Ag₃AuS₂ (No. 72) was studied in r²SCAN+D3(BJ)-ATM (remark: doubtful: it relaxed to a cell whose proportions differ from the given one's by over 8%), where its electron effective mass equals 0.25 m₀. Within DFT (PBEsol), Hf₂MoPb (No. 123) is found to have a volume of 20.0 Å3/atom. Y₆Zn₃Si₂Ge (No. 12) was studied in r2SCAN meta-GGA, where its volume equals 22.0 Å3/atom. ordered Hf₀.₂₅Zr₀.₅Ti₀.₂₅Te₂ (No. 10) was studied in r²SCAN+D3(BJ), where its near-Fermi-level density of states (DOS, window half-width ≈ 0.4 eV) equals 0.325 states/eV per atom. Within HSE03, Ca₂CuFeO₃Se (100) (No. 129) (thickness t = 7.6 Å) is found to have a maximum atom-resolved spin moment of 3.996 μB. Within DFT (PBEsol), Cs₂MoO₂S₂ (001) (No. 15) (thickness t = 13.1 Å) is found to have a surface energy σ of 0.12 J/m^2. Within r2SCAN meta-GGA, a neutral W vacancy in WMoAl2 (P4mm) (32-atom cell, from the pure elements) is found to have a formation energy of 2.73 eV. TiV (No. 129) was studied in r²SCAN+SOC, where its near-Fermi-level density of states (DOS, window half-width ≈ 0.4 eV) equals 1.490 states/eV per atom.